Simulation summary

- Al(CH3)2ClF(a) → Al(CH3)2F(a) + Cl(a) on the Al-terminated (110) face of Al3Ti: harmonic transition-state theory on optB88-vdW//rev-vdW-DF2 (remark: the same calculation in rev-vdW-DF2 missed its lab check on barriers) log10 k_f(200 °C) in s⁻¹ 7.1, log10 k_f(300 °C) in s⁻¹ 8.0, log10 k_f(400 °C) in s⁻¹ 8.7, log10 of the backward rate constant in site⁻¹ s⁻¹ at 300 °C and unit coverages 10.5